Calculations on tetragonal AsCrLaS (P4/nmm, No. 129) with PET-OMat-S (machine-learned potential) yield a softest optical mode frequency at q = 0 (negative if unstable) of 38.58 1/cm.

Calculations on a sheet of GaS with PET-OMat-S (machine-learned potential) yield a softest optical mode frequency at q = 0 (negative if unstable) of 65.77 1/cm.

Calculations on MgCd2Zn2O5 (R3m) with MACE-MPA-0 (machine-learned potential) yield a softest optical mode frequency at q = 0 (negative if unstable) of 32.26 1/cm.

Calculations on tetragonal ordered PbS₀.₂₅Se₀.₇₅ (P4/mmm, No. 123) (-3% axial strain in the [001] direction) with PBE yield a softest optical mode frequency at q = 0 (negative if unstable) of -39.57 1/cm.

Calculations on hexagonal nickel(II) selenide with r2SCAN yield a softest optical mode frequency at q = 0 (negative if unstable) of 101.2 1/cm.

With PET-MAD-S 1.6 (machine-learned potential), we obtain for an isolated sheet of O₂PbSn a softest optical mode frequency at q = 0 (negative if unstable) of 96.88 1/cm.

With MACE-MPA-0 (machine-learned potential), we obtain for hexagonal ordered CoNiGe₀.₅Si₀.₅ (P6̄m2, No. 187) a softest optical mode frequency at q = 0 (negative if unstable) of 88.85 1/cm.

Calculations on Ta2MoHg (Fm-3m) with PBEsol yield a softest optical mode frequency at q = 0 (negative if unstable) of 117.4 1/cm.

With optB86b-vdW, we obtain for hcp Ru (P63/mmc) a softest optical mode frequency at q = 0 (negative if unstable) of 192.2 1/cm.

With PBE, we obtain for tetragonal ordered Hf₀.₅Zr₀.₅O₂ (P4̄m2, No. 115) a softest optical mode frequency at q = 0 (negative if unstable) of 54.31 1/cm, a mean high-frequency relative permittivity of 5.256, an orientationally averaged refractive index in the long-wavelength limit of 2.293 and an extraordinary minus ordinary refractive index of -0.139.

Calculations on zinc-blende boron phosphide (F4̄3m, No. 216) (+3% axial strain in the [111] direction) with PBE+D3(BJ) yield a softest optical mode frequency at q = 0 (negative if unstable) of 777.3 1/cm.

Calculations on trigonal AlN₃ScY (P3m1, No. 156) with r2SCAN yield a softest optical mode frequency at q = 0 (negative if unstable) of 145.9 1/cm, a mean high-frequency relative permittivity of 8.062 and an orientationally averaged refractive index in the long-wavelength limit of 2.839.